First-principles data

tetragonal NbSe4Zr (I-4m2, tetragonal) was studied in DFT (PBEsol), where its C33 equals 73.73 GPa, its C44 equals 30.68 GPa, its direction-averaged Drude plasma frequency equals 3.044 eV, its ωp (basal plane) equals 3.342 eV, its unscreened plasma frequency along c equals 2.338 eV and its (ρλ)_avg over directions equals 25.34 10⁻¹⁶ Ω m².
tetragonal GaInIr2 (P4/mmm, tetragonal) was studied in DFT (PBEsol), where its C33 equals 285.9 GPa, its C44 equals 79.95 GPa, its Poisson's ratio from the Hill-averaged bulk and shear moduli equals 0.339, its polycrystalline P-wave velocity equals 4.560 km/s, its speed of sound (shear waves, polycrystal) equals 2.252 km/s and its Debye temperature derived from elastic moduli equals 304.3 K.
trigonal O2Rb2Sr (P-3m1, trigonal) was studied in DFT (PBEsol), where its C33 equals 4.31 GPa, its C44 equals 0.40 GPa and its Poisson's ratio from the Hill-averaged bulk and shear moduli equals 0.253.
tetragonal Mg2NaRbSb2 (P4mm, tetragonal) was studied in DFT (PBEsol), where its C33 equals 17.40 GPa, its C44 equals 7.87 GPa, its Poisson's ratio from the Hill-averaged bulk and shear moduli equals 0.254, its polycrystalline P-wave velocity equals 3.088 km/s, its speed of sound (shear waves, polycrystal) equals 1.772 km/s and its Debye temperature derived from elastic moduli equals 186.4 K.
trigonal N6Nb2WZr3 (P3m1, trigonal) was studied in DFT (PBEsol), where its C33 equals 554.9 GPa, its C44 equals 127.0 GPa, its Poisson's ratio from the Hill-averaged bulk and shear moduli equals 0.283, its polycrystalline P-wave velocity equals 7.447 km/s, its speed of sound (shear waves, polycrystal) equals 4.098 km/s and its Debye temperature derived from elastic moduli equals 612.2 K.
trigonal AsO6SbSr (P312, trigonal) was studied in DFT (PBEsol), where its C33 equals 121.8 GPa, its C44 equals 42.85 GPa, its Poisson's ratio from the Hill-averaged bulk and shear moduli equals 0.288, its polycrystalline P-wave velocity equals 5.842 km/s, its speed of sound (shear waves, polycrystal) equals 3.188 km/s and its Debye temperature derived from elastic moduli equals 444.6 K.
Within LDA+U, tetragonal KNa2O4V (I-42m, tetragonal) is found to have a C33 of 53.07 GPa, a C44 of 21.08 GPa, a Poisson's ratio from the Hill-averaged bulk and shear moduli of 0.329, a polycrystalline P-wave velocity of 5.197 km/s, a speed of sound (shear waves, polycrystal) of 2.624 km/s and a Debye temperature derived from elastic moduli of 363.3 K.
rhombohedral Ag2Cl6InTl (R-3, rhombohedral) was studied in DFT (PBEsol), where its C33 equals 18.86 GPa, its C44 equals 6.07 GPa, its ω_max(Γ) of the simulation cell equals 255.0 cm⁻¹, its Poisson's ratio from the Hill-averaged bulk and shear moduli equals 0.326, its polycrystalline P-wave velocity equals 2.480 km/s and its speed of sound (shear waves, polycrystal) equals 1.261 km/s.
trigonal Hf5S3Se5Te2 (P3m1, trigonal) was studied in rVV10, where its C33 equals 42.97 GPa, its C44 equals 10.60 GPa and its Poisson's ratio from the Hill-averaged bulk and shear moduli equals 0.239.
Within hybrid DFT (HSE06), hexagonal Ca2GeHg2Si (P-6m2, hexagonal) is found to have a C33 of 56.70 GPa, a C44 of 27.61 GPa, a Poisson's ratio from the Hill-averaged bulk and shear moduli of 0.228, a polycrystalline P-wave velocity of 3.793 km/s, a speed of sound (shear waves, polycrystal) of 2.251 km/s and a Debye temperature derived from elastic moduli of 256.9 K.
rhombohedral H4TeY2 (R-3m, rhombohedral) was studied in hybrid DFT (HSE06), where its C33 equals 173.5 GPa, its C44 equals 47.34 GPa, its Poisson's ratio from the Hill-averaged bulk and shear moduli equals 0.203, its polycrystalline P-wave velocity equals 5.377 km/s, its speed of sound (shear waves, polycrystal) equals 3.282 km/s and its Debye temperature derived from elastic moduli equals 451.6 K.
tetragonal Ba2NRuZn (P4/mmm, tetragonal) was studied in DFT (r2SCAN), where its C33 equals 270.1 GPa, its C44 equals 20.47 GPa, its Poisson's ratio from the Hill-averaged bulk and shear moduli equals 0.286, its polycrystalline P-wave velocity equals 4.069 km/s, its speed of sound (shear waves, polycrystal) equals 2.228 km/s and its Debye temperature derived from elastic moduli equals 252.2 K.
tetragonal HfLaMg6 (P4/mmm, tetragonal) was studied in DFT (PBEsol), where its C33 equals 65.68 GPa, its C44 equals 43.77 GPa, its Poisson's ratio from the Hill-averaged bulk and shear moduli equals 0.223, its polycrystalline P-wave velocity equals 4.564 km/s, its speed of sound (shear waves, polycrystal) equals 2.726 km/s and its Debye temperature derived from elastic moduli equals 313.8 K.
hexagonal C2GaGeV4 (P-6m2, hexagonal) was studied in DFT (PBEsol), where its C33 equals 324.4 GPa, its C44 equals 161.6 GPa, its Poisson's ratio from the Hill-averaged bulk and shear moduli equals 0.235, its polycrystalline P-wave velocity equals 7.407 km/s, its speed of sound (shear waves, polycrystal) equals 4.361 km/s and its Debye temperature derived from elastic moduli equals 636.6 K.
Within rVV10, hexagonal Hf3S8W (P-6m2, hexagonal) is found to have a C33 of 47.26 GPa, a C44 of 5.96 GPa and a Poisson's ratio from the Hill-averaged bulk and shear moduli of 0.304.
hexagonal Cu2MgSc (P63/mmc, hexagonal) was studied in DFT (r2SCAN), where its C33 equals 154.3 GPa, its C44 equals 30.86 GPa, its Poisson's ratio from the Hill-averaged bulk and shear moduli equals 0.325, its polycrystalline P-wave velocity equals 5.188 km/s, its speed of sound (shear waves, polycrystal) equals 2.643 km/s and its Debye temperature derived from elastic moduli equals 345.7 K.
tetragonal S4Sc3 (I4/mmm, tetragonal) was studied in DFT (PBEsol), where its C33 equals 210.2 GPa, its C44 equals 43.62 GPa, its Poisson's ratio from the Hill-averaged bulk and shear moduli equals 0.229, its polycrystalline P-wave velocity equals 7.200 km/s, its speed of sound (shear waves, polycrystal) equals 4.267 km/s and its Debye temperature derived from elastic moduli equals 527.5 K.
hexagonal Cr3Ta4 (P6/mmm, hexagonal) was studied in HISS+SOC, where its C33 equals 414.0 GPa, its C44 equals 49.40 GPa, its Poisson's ratio from the Hill-averaged bulk and shear moduli equals 0.365, its polycrystalline P-wave velocity equals 4.948 km/s, its speed of sound (shear waves, polycrystal) equals 2.281 km/s and its Debye temperature derived from elastic moduli equals 309.1 K.
MgNi3Ag2 (P-3m1) was studied in DFT (PBEsol), where its C33 equals 279.0 GPa, its C44 equals 38.06 GPa, its Poisson's ratio from the Hill-averaged bulk and shear moduli equals 0.370, its polycrystalline P-wave velocity equals 4.753 km/s, its speed of sound (shear waves, polycrystal) equals 2.162 km/s and its Debye temperature derived from elastic moduli equals 305.7 K.
Within DFT (PBEsol), trigonal Ir3Sc2Zn (P-3m1, trigonal) is found to have a C33 of 324.8 GPa, a C44 of 68.10 GPa, a direction-averaged Drude plasma frequency of 5.798 eV, an ωp (basal plane) of 5.759 eV, an unscreened plasma frequency along c of 5.875 eV and a (ρλ)_avg over directions of 12.11 10⁻¹⁶ Ω m².
tetragonal PtTi4Zn (P4/mmm, tetragonal) was studied in DFT (PBEsol), where its C33 equals 161.9 GPa, its C44 equals 104.5 GPa, its direction-averaged Drude plasma frequency equals 3.887 eV, its ωp (basal plane) equals 4.321 eV, its unscreened plasma frequency along c equals 2.824 eV and its (ρλ)_avg over directions equals 11.74 10⁻¹⁶ Ω m².
tetragonal AsMg4P2Rb (P4/mmm, tetragonal) was studied in PBEsol+D3(BJ), where its C33 equals 52.14 GPa, its C44 equals 12.93 GPa and its Poisson's ratio from the Hill-averaged bulk and shear moduli equals 0.234.
Within DFT (PBEsol), rhombohedral Br6Ca2InK (R3, rhombohedral) is found to have a C33 of 22.39 GPa, a C44 of 9.94 GPa, a Poisson's ratio from the Hill-averaged bulk and shear moduli of 0.345, a polycrystalline P-wave velocity of 2.978 km/s, a speed of sound (shear waves, polycrystal) of 1.447 km/s and a Debye temperature derived from elastic moduli of 149.7 K.
Within DFT (PBEsol), tetragonal GaZr5 (P4/mmm, tetragonal) is found to have a C33 of 124.1 GPa, a C44 of 50.19 GPa, a Poisson's ratio from the Hill-averaged bulk and shear moduli of 0.358, a polycrystalline P-wave velocity of 4.580 km/s, a speed of sound (shear waves, polycrystal) of 2.152 km/s and a Debye temperature derived from elastic moduli of 261.4 K.